Q: What does CCSD(T)//ωB97X-D3(BJ) give for the reaction RuO3F(g) + e⁻ → RuO2F⁺(g) + O⁻(g) + e⁻ (remark: not checked against measurements; some of this molecule's thresholds have a large triples correction; a ground state's spin is unsure; spin-contaminated)?
A: The 0 K thermochemical limit for the reaction is 12.86 eV.

Q: What does r2SCAN-D4//ωB97X-D3(BJ) give for the gas-phase dissociative ionization e⁻ + CuCl(thf) → Cu(thf) + Cl⁺ + 2 e⁻ (thf: tetrahydrofuran) (remark: not checked against measurements)?
A: The 0 K thermochemical limit for the reaction is 17.95 eV.